Simulation summary

| compound | space group | system | method | average outward breathing displacement of the defect's nearest neighbours [Å] | greatest distance moved by any host atom [Å] |
|---|---|---|---|---|---|
| Al₄SeS₃ | P3m1 | neutral aluminum-site vacancy (site 3 of 4), supercell of 32 atoms | PBE+D3(BJ) | -0.635 | 1.253 |